Compound & Case & Theory & Remark & O K-edge absorption intensity at the top of peak 1 of 4 (as a cross section) [Mb] & Cross section at the 2nd of 4 maxima in the O K-edge NEXAFS [Mb] & Absolute height of the 3rd of 4 oxygen K-edge absorption peaks [Mb] & O K-edge absorption cross section at the 4th of 4 peaks [Mb] \\
\hline
indium gallium oxide (amorphous, 3 In per 1 Ga) & O atom (neighbours In at 2.07 Å (which has 5 O), In at 2.13 Å (6 O), In at 2.14 Å (5 O)), defect-free quenched configuration #8, spectral broadening 1 eV, measured ZnO peak used as the energy calibration standard & r²SCAN with a full core hole & not checked against measurements; a learned potential made the glass & 1.01 & 0.58 & 0.68 & 0.41 \\